According to DFT-r2SCAN, As$_\text{S}$ in CsCu$_3$S$_2$ (#164) (1 of 12 replaced) has a lattice constant a of 5.276 Å, a lattice constant c of 6.844 Å, a mean distance from the doped site to its 3 nearest neighbours of 2.282 Å and a change in volume per atom of 0.727 %. According to DFT-r2SCAN, MgTl$_2$SiTe$_4$ (#121) has a formation energy of -0.5 eV/atom. At the DFT-PBEsol level, Pt$_\text{Co}$ in PuCo$_2$Si$_2$ (#69) (1 of 12 replaced) shows a substitution energy of -0.6 eV. According to HISS, a film, in (10$\bar{1}$0) orientation, of TaCrGe (ca. 12 Å thick, in the ordered crystal's own setting, outermost Ta sites occupied by W) has a magnetic moment of 0.5 μB/atom. According to DFT-PBEsol, Pd$_\text{Au}^{0}$ in Sc$_4$RhPd$_2$Au (#166) (32-atom supercell, referenced to the pure elements) has a formation energy of -0.1 eV. At the DFT-HSE06 level, a (110)-oriented surface of Tl$_2$Cu$_2$GeTe$_4$ (#42) (thickness t = 12.4 Å) shows an ionization potential of 5.4 eV. According to DFT-HSE06, B$_\text{i}^{0}$ in TiAg$_2$Cu$_3$Al$_4$ (#8) (30-atom supercell, referenced to the pure elements) (remark: doubtful: it includes the strain energy of another functional's geometry) has a formation energy of 1.1 eV. At the r2SCAN+SOC level, a (101)-oriented surface of Ru$_2$CuAl$_3$ (#123) (thickness t = 11.4 Å) shows a work function of 3.9 eV. According to OFR2, Bi$_\text{Nb}$ in Cr3Si-type Nb$_3$Al (1 of 24 replaced) has a density of states within about 0.4 eV of the Fermi level of 1.007 states/eV per atom. At the DFT-r2SCAN level, Ca$_2$Zn$_2$AsPH$_2$ (#8) shows a volume of 17 Å³/atom. At the PBEsol+SOC level, CaMnSb$_2$ (#129) (remark: not the ground state) shows a magnetic moment of 0.8 μB/atom. At the DFT-r2SCAN level, V$_\text{Ce}^{0}$ in CeNiAs (#187) (24-atom supercell, referenced to the pure elements) (remark: doubtful) shows a formation energy of 4.1 eV. According to DFT-PBEsol, the (10-10) surface of LuRhSn (P-62m) (6.5 Å film) has a density of states within about 0.2 eV of the Fermi level of 0.780 states/eV per atom. At the r2SCAN+rVV10 level, Co$_8$Ga$_7$Ni (#65) (middle dopant–dopant configuration) (remark: doubtful: it includes the strain energy of another functional's geometry) shows an interaction energy of the pair (negative for attraction) of 0.190 eV. According to DFT-r2SCAN, TaNb$_2$VN$_4$ (#187) (remark: doubtful: the average over energy may be far from the value at the Fermi level itself, and can even change the other way) has a density of states within about 0.4 eV of the Fermi level of 0.140 states/eV per atom. According to MACE-MPA-0 (machine-learned potential), Nb$_\text{Ni}^{0}$ in NbCo$_4$Ni (#216) (24-atom supercell, referenced to the pure elements) has a formation energy of -0.6 eV.